hybrid DFT (HSE06) gives Cl6Cs2IrNa (Fm-3m, #225) (lattice parameters set to Cs2AgIrCl6 values) a mean electron mass of 0.64 m_e.
mTASK predicts that Ga2SeSTe (Cc) (+4.5% shear strain between [010] and [001]) (remark: doubtful) has a mean electron mass of 0.48 m_e.